Calculated properties

In-Zn-O in the amorphous phase (In:Zn at. ratio 1:1), O atom (neighbours Zn at 1.88 Å (which has 4 O), In at 2.01 Å (4 O), In at 2.15 Å (6 O); 2.73 Å from the defect) at an O vacancy holding two H (charge 0; as two H on metals; the missing O was bonded to 3 In and 1 Zn; nearest metals Zn at 1.9 Å, In at 2.1 Å, In at 2.2 Å, In at 2.8 Å and In at 3.0 Å); HSE06 on r²SCAN geometries (remark: such values missed their lab check; a learned potential made the glass); ¹⁷O quadrupolar coupling constant C_Q 5.38 MHz; EFG asymmetry parameter η 0.34
uncovered (111) face of iridium, surface Ir atom (bonded to 9 Ir, and to Cl and W of the adsorbate; 0.1 Å above the adsorbate-free surface's top heavy atom; one of 2 alike) beside the adsorbed product of the step WCl4* → WCl3* + Cl* (earlier: WCl5 dissociates at its bond to Cl), coverage 0.98 per nm²; RPBE ΔSCF on r²SCAN+rVV10 geometries (remark: its lab check passed, but had no case like this; the product may have lower forms); Ir 4f7/2 binding energy (referenced to the Fermi level, calibrated to one measured line) 60.52 eV; Ir 4f7/2 relative binding energy (substrate line set to zero) -0.29 eV
InGaZnO4, recoiling O atom, layered, Ga/Zn-ordered structure, axes b < a < c, bonded to 3 In and 1 Zn, 182-atom cell at 0 K, kicked about 3° off [001], 60° from pointing at a bonded neighbour, on a line that passes 1.7 Å from the Zn atom 4.1 Å ahead, one trajectory after a recoil of 14.3 eV; r²SCAN molecular dynamics; distance between the initial and final positions of the primary knock-on atom (PKA) 3.4 angstrom
diffusion of the interstitial H along the Σ5 (310)[001] symmetric tilt grain boundary in L12 Al3Sc; r2SCAN meta-GGA (remark: not checked against measurements); activation energy for migration along [001] 0.31 eV; activation energy for migration along [1-30] 0.80 eV; migration barrier along the easiest direction, referenced to bulk 0.16 eV; migration barrier in the easiest direction minus the bulk's, plus the segregation energy -0.58 eV